First-principles data

DFT (r2SCAN) gives KYRuH<sub>6</sub> (space group F-43m) a highest NQR line (H) of 0.045 MHz.
DFT (r2SCAN) predicts that La<sub>8</sub>PdAu<sub>2</sub> (space group C2/m) has a unscreened plasma energy of free electrons of 2.40 eV, a least unscreened plasma energy over polarisations of 2.14 eV, a lowest plasmon of 10.80 eV, a plasmonic quality −ε1/ε2 at 633 nm of 0.54, a sunlight absorbed by an opaque piece of 34 % and a daylight through a 10 nm film of 24 %.